First-principles data

InGaZnO4 in a low-density amorphous state at 4.75 g/cm³, O atom (bonded to 2 In, 1 Ga and 1 Zn; 3.05 Å from the defect) at an O vacancy holding one H (charge -1; as H on metal; the missing O was bonded to 2 In and 1 Ga; nearest metals Ga at 1.7 Å, In at 2.6 Å, Ga at 3.2 Å, Zn at 3.3 Å and In at 3.5 Å) by LAK on r²SCAN geometries (remark: such values missed their lab check; a learned potential made the glass; it may ionize in a larger cell; metals trap two of the electrons, and in HSE06 such forms are almost never as stable as charge +1) => C_Q(¹⁷O) -1.62 MHz